Computed values

- ordered AlSe0.75S0.25 [P3m1], Cd-on-Al substitution (site 3 of 4), sublattice concentration 1/16: SCAN (remark: doubtful) net spin magnetisation per cell 1 μB
- ordered NaTa0.5Nb0.5O3 [R3]: SevenNet-l3i5 (machine-learned potential) formation energy -2.53 eV atom⁻¹
- SrPd2As2 [I4/mmm], (100) slab, 4.4 Å thick layer: DFT (PBEsol) electronic DOS in a window of about ±0.2 eV centered on the Fermi energy 0.420 states/eV per atom
- NbSiAs [P4/nmm], Bi-on-As substitution, sublattice concentration 1/8: SCAN electronic DOS in a window of about ±0.4 eV centered on the Fermi energy 0.232 states/eV per atom
- ordered Zr0.5Ti0.5N [P4/mmm], (110) slab, 6.6 Å thick layer: DFT (PBE) electronic DOS in a window of about ±0.2 eV centered on the Fermi energy 0.437 states/eV per atom
- CdZnGeS4 [Imma]: DFT (r2SCAN) formation energy -0.53 eV atom⁻¹
- W, (110) film, about 13 Å thick: DFT (PBEsol) electronic DOS in a window of about ±0.2 eV centered on the Fermi energy 0.620 states/eV per atom
- Sn5ZnO6 [Pmm2]: SevenNet-0+D3(BJ) (machine-learned potential) bulk modulus B 26 GPa